the ZrAl₂Er₂Ba₅O₁₃ (0001) surface in P6₃/mmc, #194 (outermost layer a half-occupied layer of BaO, subsurface Al, from the bulk band edges) was studied in r2SCAN meta-GGA (remark: 4f levels left out), where its ionization potential equals 4.53 eV.

the ScAuBaTe₃ (101̄) surface in P2₁/m, #11 (outermost layer Ba, subsurface Te, from the bulk band edges) was studied in r²SCAN+rVV10, where its ionization potential equals 2.68 eV.

Within r²SCAN+rVV10, the CdMg₂TeSe₂ (310) surface in Cmc2₁, #36 (outermost layer MgCdTeSe, subsurface MgSe, from the bulk band edges) is found to have an ionization potential of 6.27 eV.

Within r2SCAN meta-GGA, the Sn₄CaSr₃O₁₂ (010) surface in Pm, #6 (outermost layer O, subsurface O and 2 Sn, from the bulk band edges) is found to have an ionization potential of 6.33 eV.

the GaP₂O₆F (021) surface in C2/c, #15 (outermost layer O, subsurface PO₂F, from the bulk band edges) was studied in r2SCAN meta-GGA, where its ionization potential equals 9.80 eV.

Within r2SCAN meta-GGA, the thortveitite-type Ca₂As₂O₇ (001) surface (outermost layer a half-occupied layer of Ca, subsurface 2 O, from the bulk band edges) is found to have an ionization potential of 7.83 eV.

the BiAgBa₃O₆ (011̄2) surface in R3̄c, #167 (outermost layer a half-occupied layer of Bi, subsurface O, from the bulk band edges) was studied in r2SCAN meta-GGA, where its ionization potential equals 4.34 eV.

the ScLaF₆ (110) surface in Fm3̄m, #225 (outermost layer 2 F, subsurface LaScF₂, from the bulk band edges) was studied in HSE06 hybrid DFT, where its ionization potential equals 11.34 eV.

the MoCaO₃ (100) surface in P2₁/c, #14 (outermost layer O, subsurface Mo and O, from the bulk band edges) was studied in r²SCAN+U, where its ionization potential equals 4.23 eV.

The (001) surface of Ag6BiF12 in P-1 (ending in F over Ag and F, from the bulk band edges) was studied in HSE06 hybrid DFT, where its ionization potential equals 6.79 eV.

Within r2SCAN meta-GGA, the Sm₃RbF₁₀ (111) surface in Fm3̄m, #225 (outermost layer 3 F, subsurface 3 F and RbSm₃, from the bulk band edges) (remark: 4f levels left out) is found to have an ionization potential of 8.75 eV.

Within r2SCAN meta-GGA, the BaF₃ (001) surface in Pmmn, #59 (outermost layer 2 F, subsurface Ba, from the bulk band edges) is found to have an ionization potential of 8.71 eV.